Calculated properties

## individual Cl atom on the (211) surface of W
PBEsol results
remark: the same calculation in r2SCAN+rVV10 missed its lab check on barriers
Ea for hopping along the fast-diffusion direction: 0.497 eV
activation energy for surface diffusion by hopping, second-lowest-barrier direction: 0.925 eV

## individual O atom on the (0001) surface of Os
PBEsol results
remark: the same calculation in r2SCAN+rVV10 missed its lab check on barriers
Ea for hopping along the fast-diffusion direction: 0.751 eV

## B/NiAl(110) (single adatom, bare surface)
r2SCAN+rVV10 results
remark: this method missed its lab check on barriers
Ea for hopping along the fast-diffusion direction: 1.537 eV

## a single Zr adatom on Hf(0001)
r2SCAN+rVV10 results
remark: this method missed its lab check on barriers; the slab's magnetism may be an artefact
Ea for hopping along the fast-diffusion direction: 0.024 eV

## Ni/GaAs(110) (single adatom, bare surface)
rev-vdW-DF2 results
remark: the same calculation in r2SCAN+rVV10 missed its lab check on barriers; the adatom is metastable, as it's lower once it enters or rearranges the surface; it may sink or react before it hops
Ea for hopping along the fast-diffusion direction: 0.577 eV

## individual Rh atom on the (0001) surface of Mg
RPBE results
remark: the same calculation in r2SCAN+rVV10 missed its lab check on barriers
Ea for hopping along the fast-diffusion direction: 0.199 eV

## isolated Ni adatom on Mo(110) under 1.5% biaxial compressive strain
PBEsol results
remark: not checked against measurements
Ea for hopping along the fast-diffusion direction: 0.441 eV

## In monomer on the bare TiN(111) surface with Ti termination
rev-vdW-DF2 results
remark: the same calculation in r2SCAN+rVV10 missed its lab check on barriers; the search for paths was incomplete; the program warned about an electronic state
Ea for hopping along the fast-diffusion direction: 0.094 eV

## lone Ir atom adsorbed on Ag(111) with both in-plane lattice constants expanded by 1.5%
r2SCAN+rVV10 results
remark: not checked against measurements; the saddle is unconfirmed; functionals disagree on its spin
Ea for hopping along the fast-diffusion direction: 0.038 eV

## lone Pt atom adsorbed on Cu(111) with both in-plane lattice constants expanded by 3%
RPBE results
remark: not checked against measurements
Ea for hopping along the fast-diffusion direction: 0.053 eV

## single Sn_ad on Si(111) with all top-layer Si atoms singly Cl-terminated
rev-vdW-DF2 results
remark: the same calculation in r2SCAN+rVV10 missed its lab check on barriers; the adatom is metastable, as it's lower once it enters or rearranges the surface
Ea for hopping along the fast-diffusion direction: 0.520 eV

## individual C atom on the (0001) surface of Zn
PBEsol results
remark: the same calculation in r2SCAN+rVV10 missed its lab check on barriers; the adatom is partly embedded, or the surface buckles under it
Ea for hopping along the fast-diffusion direction: 0.475 eV